Task: estimate the HSE06 at r2SCAN's lattice result for a carbon atom occupying an oxygen lattice site (C$_{\mathrm{O}}$) in sapphire (aluminium oxide) (defect charge -2, C1 point symmetry).
Answer: ⟨d(C–Al)⟩ over 3 Al neighbors of the defect C 1.903 Å